First-principles data

r2SCAN predicts that Ni$_4$Ge$_3$P$_9$ (R3) has a D(E$_F$) of 0.349 per eV per atom.

r2SCAN gives KTl$_2$ (Fd-3m) a D(E$_F$) of 0.599 per eV per atom.

r2SCAN gives Cu3MgS8 (C2/m) a D(E$_F$) of 0.364 per eV per atom.

r2SCAN gives NiAs-type cobalt monoantimonide (P6$_3$/mmc) a D(E$_F$) of 0.60 per eV per atom.

r2SCAN predicts that Rh$_4$SnB$_2$ (I4/mcm) has a D(E$_F$) of 0.393 per eV per atom.

r2SCAN predicts that Pd3In (Pm-3m) has a D(E$_F$) of 0.747 per eV per atom.

r2SCAN gives ZrTc$_2$ (Fd-3m) a D(E$_F$) of 1.194 per eV per atom.

r2SCAN predicts that LaYb (Pm-3m) has a D(E$_F$) of 1.411 per eV per atom.

r2SCAN gives PdSbI (P2$_1$3) a D(E$_F$) of 0.667 per eV per atom.

r2SCAN gives TiWC2 (P63/mmc) a D(E$_F$) of 0.09 per eV per atom.